Simulation summary

Formula; Space group; Case; Functional; Remark; Result
Ba3Pb3Sr2Ta4O18; P-6; -; DFT (PBEsol); -; "⟨ε_∞⟩ 4.644; directionally averaged long-wavelength refractive index 2.155; Δn (n_e − n_o) -0.255"
ordered Si1.75Ge1.25P4; P1; -; N12; -; electron effective mass m* 0.62 m₀
PrAlSe2; Pm; at the lattice parameters of PrGaSe2; PBEsol+SOC; -; net magnetic moment μ 0.50 μB per atom
Hf6PtAl2; P-62m; under 2 GPa pressure; DFT (r2SCAN); -; dilatation ΔV/V -1.487 %
BeZnS2; I-42d; -; DFT (PBEsol); without LO-TO splitting; maximum zone-center phonon frequency (no LO-TO splitting) 569 1/cm
Zr4Nb4SiGe3; I4mm; -; PET-MAD-S 1.6 (machine-learned potential); -; "elastic stiffness coefficient c11 268.4 GPa; elastic stiffness coefficient c12 52.35 GPa; elastic stiffness coefficient c13 67.61 GPa; elastic stiffness coefficient c33 289.0 GPa; elastic stiffness coefficient c44 71.74 GPa"
BeLiVO4; I-4; -; RPA@r²SCAN; -; ΔE_f -2.55 eV/atom
BaCuZnGa; R3m; -; r²SCAN+SOC; -; volume 23.5 A^3/atom